{"formula": "PdSSe", "sg": "P2₁/c, no. 14", "case": "+1% [001] uniaxial strain", "xc": "rev-vdW-DF2", "longest S–X distance (X = first-shell neighbor) [angstrom]": 2.394, "average Poisson strain [%]": -1.855}
{"formula": "HfS₃SeSn", "sg": "Cm, no. 8", "case": "(001) biaxial strain, ε = -1%", "xc": "PBE+D3(BJ)", "longest S–X distance (X = first-shell neighbor) [angstrom]": 2.673, "strain along the (001) plane normal [%]": 0.535}
{"formula": "S₃SeSn₂", "sg": "Pmc2₁, no. 26", "case": "+2.4% [010] uniaxial strain", "xc": "PBE+D3(BJ)", "longest S–X distance (X = first-shell neighbor) [angstrom]": 2.635, "average Poisson strain [%]": -0.642}
{"formula": "S₂Se₆TaW₃", "sg": "Pm, no. 6", "case": "+1.5% [001] uniaxial strain", "xc": "PBE+D3(BJ)", "longest S–X distance (X = first-shell neighbor) [angstrom]": 2.427, "average Poisson strain [%]": -0.058}
{"formula": "Pb₈S₇Se", "sg": "P2/m, no. 10", "case": "(001) biaxial strain, ε = +1.5%", "xc": "r2SCAN", "longest S–X distance (X = first-shell neighbor) [angstrom]": 3.022, "strain along the (001) plane normal [%]": -1.579}
{"formula": "FeNiS₄", "sg": "P2/m, no. 10", "case": "+1% [100] uniaxial strain", "xc": "LDA", "longest S–X distance (X = first-shell neighbor) [angstrom]": 2.301, "average Poisson strain [%]": -0.267}
{"formula": "WSSe", "sg": "Cm", "case": "+1.5% uniaxial strain along [010]", "xc": "PBE+D3(BJ)", "longest S–X distance (X = first-shell neighbor) [angstrom]": 2.423, "average Poisson strain [%]": -0.307}
{"formula": "Pd₂S₂SeTe", "sg": "P2₁, no. 4", "case": "under 6 GPa pressure", "xc": "rVV10", "longest S–X distance (X = first-shell neighbor) [angstrom]": 2.598, "dilatation ΔV/V [%]": -13.59}
{"formula": "S₂SeSn₄Te", "sg": "Pm, no. 6", "case": "(001) biaxial strain, ε = +1.2%", "xc": "rVV10", "longest S–X distance (X = first-shell neighbor) [angstrom]": 2.735, "strain along the (001) plane normal [%]": -0.833}
{"formula": "SSe₂Sn₅Te₂", "sg": "Imm2, no. 44", "xc": "PBEsol", "longest S–X distance (X = first-shell neighbor) [angstrom]": 3.053}
{"formula": "CsTlP2S6", "sg": "Imm2", "case": "+2.4% biaxial strain in the (100) plane", "xc": "PBEsol", "longest S–X distance (X = first-shell neighbor) [angstrom]": 2.152, "strain along the (100) plane normal [%]": -0.516}
{"formula": "BrI₃S₄Sb₄", "sg": "Pm, no. 6", "case": "+1% [001] uniaxial strain", "xc": "PBE+D3(BJ)", "longest S–X distance (X = first-shell neighbor) [angstrom]": 2.686, "average Poisson strain [%]": -0.228}
{"formula": "Co₂OSSb₂", "sg": "Pm, no. 6", "case": "(010) biaxial strain, ε = -0.75%", "xc": "PBE", "longest S–X distance (X = first-shell neighbor) [angstrom]": 2.475, "strain along the (010) plane normal [%]": 0.657}
{"formula": "SSn₂Te", "sg": "Pm, no. 6", "case": "(010) biaxial strain, ε = +1.5%", "xc": "PBEsol", "longest S–X distance (X = first-shell neighbor) [angstrom]": 2.720, "strain along the (010) plane normal [%]": -0.949}
{"formula": "PdPtS₂Te₂", "sg": "Pm, no. 6", "case": "(001) biaxial strain, ε = -0.8%", "xc": "r²SCAN+D3(BJ)", "longest S–X distance (X = first-shell neighbor) [angstrom]": 2.608, "strain along the (001) plane normal [%]": -0.232}
{"formula": "S₂W", "sg": "P2₁/c, no. 14", "xc": "PBEsol", "remark": "doubtful", "longest S–X distance (X = first-shell neighbor) [angstrom]": 2.778}
{"formula": "S₅SeW₃", "sg": "Cm, no. 8", "case": "(001) biaxial strain, ε = +2%", "xc": "PBE+D3(BJ)", "longest S–X distance (X = first-shell neighbor) [angstrom]": 2.425, "strain along the (001) plane normal [%]": -1.025}
{"formula": "TaIrS4", "sg": "Pmn21", "case": "+1.6% biaxial strain in the (001) plane", "xc": "PBE+D3(BJ)", "longest S–X distance (X = first-shell neighbor) [angstrom]": 2.614, "strain along the (001) plane normal [%]": -1.152}
{"formula": "ReS₂Se₂W", "sg": "Pm, no. 6", "case": "(001) biaxial strain, ε = +3%", "xc": "PBE+D3(BJ)", "longest S–X distance (X = first-shell neighbor) [angstrom]": 2.443, "strain along the (001) plane normal [%]": -1.758}
{"formula": "PbSO3", "sg": "P21/m", "case": "-2% uniaxial strain along [001]", "xc": "PBEsol", "longest S–X distance (X = first-shell neighbor) [angstrom]": 1.542, "average Poisson strain [%]": 0.486}
{"formula": "MnNiP₂S₆", "sg": "C2, no. 5", "case": "(001) biaxial strain, ε = -1.2%", "xc": "rev-vdW-DF2", "longest S–X distance (X = first-shell neighbor) [angstrom]": 2.041, "strain along the (001) plane normal [%]": 0.519}
{"formula": "CdS₆Zn₅", "sg": "Cm, no. 8", "case": "(100) biaxial strain, ε = +0.8%", "xc": "PBE", "longest S–X distance (X = first-shell neighbor) [angstrom]": 2.549, "strain along the (100) plane normal [%]": -0.655}
{"formula": "NbS₇SeW₃", "sg": "Pm, no. 6", "case": "+0.75% [010] uniaxial strain", "xc": "PBE+D3(BJ)", "longest S–X distance (X = first-shell neighbor) [angstrom]": 2.454, "average Poisson strain [%]": -0.123}
{"formula": "Ge₂SSe", "sg": "Pmn2₁, no. 31", "case": "under 1.5 GPa pressure", "xc": "rVV10", "longest S–X distance (X = first-shell neighbor) [angstrom]": 2.512, "dilatation ΔV/V [%]": -4.498}
{"formula": "MnS", "sg": "Cmc2₁, no. 36", "case": "+0.75% [100] uniaxial strain", "xc": "PBEsol", "longest S–X distance (X = first-shell neighbor) [angstrom]": 2.335, "average Poisson strain [%]": -0.257}
{"formula": "CrCS", "sg": "Pmn21", "case": "+0.8% biaxial strain in the (001) plane", "xc": "PBEsol", "longest S–X distance (X = first-shell neighbor) [angstrom]": 1.719, "strain along the (001) plane normal [%]": -0.448}
{"formula": "Mo₄S₇Se", "sg": "Cm, no. 8", "case": "+1.5% [010] uniaxial strain", "xc": "r²SCAN+D3(BJ)", "longest S–X distance (X = first-shell neighbor) [angstrom]": 2.413, "average Poisson strain [%]": -0.294}
{"formula": "MoS₄Se₄W₃", "sg": "Pmm2, no. 25", "case": "under 1 GPa pressure", "xc": "rev-vdW-DF2", "longest S–X distance (X = first-shell neighbor) [angstrom]": 2.430, "dilatation ΔV/V [%]": -2.106}
{"formula": "Hf2SSe2Te", "sg": "Cm", "case": "+1.2% uniaxial strain along [001]", "xc": "PBE+D3(BJ)", "longest S–X distance (X = first-shell neighbor) [angstrom]": 2.563, "average Poisson strain [%]": -0.226}
{"formula": "STeW", "sg": "Cm, no. 8", "case": "-0.8% [100] uniaxial strain", "xc": "PBE+D3(BJ)", "longest S–X distance (X = first-shell neighbor) [angstrom]": 2.441, "average Poisson strain [%]": 0.074}
{"formula": "TaVS5", "sg": "Pm", "case": "at 2.5 GPa", "xc": "PBEsol", "longest S–X distance (X = first-shell neighbor) [angstrom]": 2.372, "dilatation ΔV/V [%]": -4.458}
{"formula": "Mo₃S₈W", "sg": "Imm2, no. 44", "case": "(010) biaxial strain, ε = +1%", "xc": "PBE+D3(BJ)", "longest S–X distance (X = first-shell neighbor) [angstrom]": 2.414, "strain along the (010) plane normal [%]": -0.325}